First-principles data

| crystal | case | method | remark | result |
|---|---|---|---|---|
| bare amorphous InGaZnO4 | etch step *In + *OH + HBr(g) → *In-Br + H2O(g) (HBr turning OH into H2O, with its Br going to In; once the site has reacted with 1 HBr), 1.16 nm² cell | r²SCAN+rVV10 | one patch of a glass that a learned potential made; the reference surface relaxed to a lower form | Bader charge of the reacting In at the TS 1.84 e; Bader charge of the reacting O at the TS -1.26 e; Bader charge of the reacting Ga at the TS 1.92 e; Bader charge of the reacting Br at the TS -0.35 e; Bader charge of the reacting H at the TS 0.37 e |
| H-terminated InN(0001) | reaction GaCH3(g) + H* → GaH(CH3)* (insertion in a surface bond) at a surface In atom, 0.75 ML H coverage, 1.30 nm² surface cell | r²SCAN+rVV10 | - | net Bader charge of the reacting In atom at the saddle point 1.27 e; net Bader charge of the reacting H atom at the saddle point -0.35 e; net Bader charge of the reacting Ga atom at the saddle point 0.70 e |
| bare bixbyite In₂O₃(111) surface | ligand transfer O* + BF3 → O-BF2* + F*, which hands F to a top In atom (originally bonded to 5 O), surface unit cell of 1.78 nm² | r²SCAN+rVV10 | - | Bader charge of the reacting In at the TS 1.95 e; Bader charge of the reacting O at the TS -1.51 e; Bader charge of the reacting B at the TS 2.48 e; Bader charge of the reacting F at the TS -0.78 e |
| clean InP(110) surface | reaction AsH2C(CH3)3(g) → AsHC(CH3)3* + H* (dissociative adsorption; AsHC(CH3)3 goes to the In atom and H to the P atom) at two top atoms that surface each other across a trough (bare In and bare P), 1.47 nm² surface cell | r²SCAN+rVV10 | charges from the smooth valence density | q_Bader(reacting In) at the TS 0.86 e; q_Bader(reacting P) at the TS -0.71 e; q_Bader(reacting As) at the TS 0.26 e; q_Bader(reacting H) at the TS 0.02 e |